First-principles data

At the DFT-r2SCAN level, V3C (Cmcm, #63) shows a calculated density of 6.38 g/cc, a signed distance to the hull of all other phases (positive above) of 29 meV/atom, an E_coh per atom of 5.81 eV/atom and a density of states at the Fermi level of 0.46 per eV per atom.
According to r2SCAN+rVV10, WTeSe (P21/m) has a calculated density of 9.04 g/cc, a signed distance to the hull of all other phases (positive above) of 14 meV/atom, an E_coh per atom of 4.88 eV/atom and a density of states at the Fermi level of 0.20 per eV per atom.
At the DFT-r2SCAN level, Sc3Hf2TiC4 (C2/m, #12) shows a calculated density of 6.56 g/cc, a signed distance to the hull of all other phases (positive above) of 6 meV/atom, an E_coh per atom of 6.81 eV/atom and a density of states at the Fermi level of 0.31 per eV per atom.
According to r2SCAN+rVV10, potassium bismuthate (P6_322, #182) has a calculated density of 5.81 g/cc, a signed distance to the hull of all other phases (positive above) of 8 meV/atom and an E_coh per atom of 3.71 eV/atom.
At the DFT-r2SCAN level, KSc(CO3)2 (R-3, #148) shows a calculated density of 2.65 g/cc, a signed distance to the hull of all other phases (positive above) of -98 meV/atom and an E_coh per atom of 5.98 eV/atom.
At the r2SCAN+rVV10 level, EuBi6Ge5Te15 (P31m, #157) shows a calculated density of 7.11 g/cc, a signed distance to the hull of all other phases (positive above) of 46 meV/atom and an E_coh per atom of 3.08 eV/atom.
At the DFT-r2SCAN level, Ga8C3N4 (R-3m) shows a calculated density of 6.02 g/cc, a signed distance to the hull of all other phases (positive above) of 293 meV/atom, an E_coh per atom of 4.37 eV/atom and a density of states at the Fermi level of 0.08 per eV per atom.
According to DFT-r2SCAN, FeAs3 (P-1, #2) has a calculated density of 6.56 g/cc, an E_coh per atom of 3.37 eV/atom and a density of states at the Fermi level of 0.08 per eV per atom.
According to DFT-r2SCAN, ScZr2Pd2 (I4/mmm, #139) has a calculated density of 7.60 g/cc, an E_coh per atom of 5.37 eV/atom and a density of states at the Fermi level of 0.601 per eV per atom.
According to DFT-r2SCAN, Hf4Sn2N3 (P-3m1, #164) has a calculated density of 11.98 g/cc, a signed distance to the hull of all other phases (positive above) of 99 meV/atom, an E_coh per atom of 6.42 eV/atom and a density of states at the Fermi level of 0.37 per eV per atom.
According to r2SCAN+rVV10, SrAu2F8 (P2/c) has a calculated density of 6.34 g/cc and an E_coh per atom of 3.59 eV/atom.
At the r2SCAN+rVV10 level, Na3Ba4SiO (I4/mcm, #140) shows a calculated density of 3.10 g/cc, a signed distance to the hull of all other phases (positive above) of 90 meV/atom, an E_coh per atom of 2.94 eV/atom and a density of states at the Fermi level of 0.20 per eV per atom.